DFT results

formula  symmetry  system  theory  result  expt.
TaPtSi2  Pmn21  -  PBEsol  density 11.53 g/cm³; mean distance to the nearest neighbour 2.533 Å; lattice constant a 3.498 Å; lattice constant b 5.618 Å; lattice constant c 6.336 Å; mean distance from the Ta site to its 10 nearest neighbours 2.729 Å  -
Al3As2Sb  P3m1  -  PBEsol  density 3.914 g/cm³; mean distance to the nearest neighbour 2.493 Å; lattice constant a 4.129 Å; lattice constant c 10.13 Å; mean distance from the Al site to its 4 nearest neighbours 2.532 Å  -
Li$_{2}$VNbO$_{6}$  R3  -  PBEsol  density 4.238 g/cm³; mean distance to the nearest neighbour 1.845 Å; lattice constant a 5.044 Å; lattice constant c 13.54 Å; mean distance from the V site to its 6 nearest neighbours 1.907 Å  -
HfGe3O8  P2/m  -  PBE  density 6.921 g/cm³; mean distance to the nearest neighbour 1.939 Å; lattice constant a 4.574 Å; lattice constant b 2.999 Å; lattice constant c 9.173 Å; β of the conventional cell 90.34 °  -
CuZr  Pm-3m  +0.8% uniaxial strain along [110]  PBEsol  density 7.675 g/cm³; mean distance to the nearest neighbour 2.786 Å; shortest distance from Zr to its first shell of neighbours 2.786 Å; longest distance from Zr to its first shell of neighbours 2.797 Å  unstrained CuZr (amorphous): density = 7.3 g/cm³ (metallic glass)
Sn$_{2}$GeC$_{2}$  Imm2  -  r2SCAN  density 5.750 g/cm³; mean distance to the nearest neighbour 2.043 Å; lattice constant a 2.977 Å; lattice constant b 3.353 Å; lattice constant c 38.66 Å; mean distance from the C site to its 4 nearest neighbours 1.988 Å  -
CaSn$_{2}$O$_{3}$  P4/nmm  -  rev-vdW-DF2  density 5.327 g/cm³; mean distance to the nearest neighbour 2.250 Å; lattice constant a 4.021 Å; lattice constant c 12.55 Å; mean distance from the Ca site to its 4 nearest neighbours 2.204 Å  -
GeBi2SeTe3  Imm2  -  PBEsol  density 7.122 g/cm³; mean distance to the nearest neighbour 2.835 Å; lattice constant a 6.002 Å; lattice constant b 6.089 Å; lattice constant c 12.15 Å; mean distance from the Bi site to its 6 nearest neighbours 3.059 Å  -
In$_{2}$AlN$_{2}$As  Imm2  -  PBEsol  density 5.825 g/cm³; mean distance to the nearest neighbour 2.073 Å; lattice constant a 3.670 Å; lattice constant b 10.57 Å; lattice constant c 5.283 Å; mean distance from the Al site to its 2 nearest neighbours 1.889 Å  -
B1 VC  -  -  PBEsol  density 5.996 g/cm³; mean distance to the nearest neighbour 2.058 Å; lattice constant a 4.116 Å; mean distance from the V site to its 6 nearest neighbours 2.058 Å  density = 5.77 g/cm³ (face-centred cubic), a = 4.14 Å
SrPt$_{2}$BiP  I4mm  -  r2SCAN  density 10.71 g/cm³; mean distance to the nearest neighbour 2.666 Å; lattice constant a 4.532 Å; lattice constant c 10.83 Å; mean distance from the Pt site to its 2 nearest neighbours 2.407 Å  -
PtCoB2  Pmn21  -  PBEsol  density 12.29 g/cm³; mean distance to the nearest neighbour 1.960 Å; lattice constant a 3.005 Å; lattice constant b 6.460 Å; lattice constant c 3.837 Å; mean distance from the Pt site to its 7 nearest neighbours 2.441 Å  -
PbZnSeTe  R3m  -  PBE  density 5.727 g/cm³; mean distance to the nearest neighbour 2.673 Å; lattice constant a 4.412 Å; lattice constant c 24.72 Å; mean distance from the Pb site to its 4 nearest neighbours 3.045 Å  -
Cu$_{2}$O  Pn-3m  (001) in-plane biaxial strain of +1.5%  PBEsol  density 6.252 g/cm³; mean distance to the nearest neighbour 1.835 Å; shortest distance from Cu to its first shell of neighbours 1.835 Å; longest distance from Cu to its first shell of neighbours 1.835 Å; strain normal to the (001) plane -2.667 %  unstrained Cu2O (cubic, Pn-3m): density = 6 g/cm³
NbTa5C6  P-3m1  -  PBEsol  density 13.49 g/cm³; mean distance to the nearest neighbour 2.218 Å; lattice constant a 3.143 Å; lattice constant c 15.39 Å; mean distance from the Nb site to its 6 nearest neighbours 2.231 Å  -
ZrN  P-6m2  -  PBEsol  density 7.281 g/cm³; mean distance to the nearest neighbour 2.298 Å; lattice constant a 3.099 Å; lattice constant c 2.886 Å; shortest distance from Zr to another atom 2.298 Å  ZrN (NaCl type, Fm-3m): density = 7.349 g/cm³ (X-ray density)